According to DFT (r2SCAN), Mg3SnSeTe3 (R3m) has a lattice constant a of 4.214 Å, a length of lattice vector c of 41.45 Å, a mass density of 5.107 g/cm^3 and a ⟨d_NN⟩ of 2.932 Å.

At the r²SCAN+rVV10 level, HfTa2S2Se4 (No. 156) shows a density of electronic states g(E) within roughly 0.2 eV on either side of the Fermi level of 0.594 states/eV per atom.

At the OFR2 level, NbTi2CrN4 (No. 12) shows a net magnetization of 0.16 μB per atom.

According to DFT (r2SCAN), indium niobate (No. 15) has an E_onset (α = 10 μm⁻¹) of 4.107 eV, a reflectance R at λ = 589 nm of 16.23 %, an index of refraction n for 589 nm light of 2.349, a k (589 nm) of 0.000, an index of refraction n for 193 nm light of 2.254 and a k (193 nm) of 1.125.

At the HISS level, zinc blende magnesium sulphide shows a calculated direct band gap of 5.095 eV.

At the DFT (PBEsol) level, Al2PtCo3Ir2 (No. 47) shows a polycrystalline longitudinal sound velocity of 5.108 km s⁻¹, a S-wave velocity of the polycrystalline material of 2.657 km s⁻¹ and a Debye temperature (elastic) of 379.7 K.

According to MS-PBEl, ZrTiPd2 (P4/mmm) has a formation energy per atom of -0.65 eV per atom.

According to DFT (r2SCAN), NiPt2Co (No. 123) has a formation energy per atom of -0.13 eV per atom.